With r2SCAN meta-GGA, we obtain for La3MnWO6S3 (P6_3/m) a magnitude of the O quadrupole coupling constant of 2.33 MHz, a highest nuclear quadrupole resonance frequency of oxygen of 0.630 MHz, a zz component of the S electric-field-gradient tensor in its principal axis system of 9.95 ×10²¹ V/m², an asymmetry parameter η of the S EFG tensor of 0.27, a magnitude of the S quadrupole coupling constant of 16.7 MHz and a highest nuclear quadrupole resonance frequency of sulfur of 8.44 MHz.

Calculations on La4NiZn (F-43m) with r2SCAN meta-GGA yield a magnitude of the Zn quadrupole coupling constant of 1.11 MHz and a highest nuclear quadrupole resonance frequency of zinc of 0.332 MHz.

Calculations on Fr4ZnAs2 (R-3m) with r²SCAN+rVV10 yield a magnitude of the As quadrupole coupling constant of 39.7 MHz and a highest nuclear quadrupole resonance frequency of arsenic of 19.9 MHz.

With r2SCAN meta-GGA, we obtain for LaNb2Fe9 (R-3m) a magnitude of the Nb quadrupole coupling constant of 9.03 MHz and a highest nuclear quadrupole resonance frequency of niobium of 1.51 MHz.